DFT results

compound, case, method, remark, result
Al diffusion along the Σ13 (510)[001] symmetric tilt grain boundary in bcc Mo, -, RPBE, the same calculation in r2SCAN missed its lab check, migration energy of the Al–vacancy pair on Mo sites along [15̄0] 2.95 eV; energy barrier for Al interstitial or interstitialcy migration along [001] 1.68 eV
aluminum diffusion along the CSL heterointerface of Mo(110) and Ti-terminated TiN(111), "coincidence-site match of 14:13 surface cells, θ = 0.8°, TiN strain 0.2%, -2.7%", r2SCAN, this method missed its lab check; an idealized interface, migration energy of the Al–vacancy pair on Mo sites along [1̄11] 1.52 eV; migration energy of the Al–vacancy pair on Mo sites along [11̄2] 1.52 eV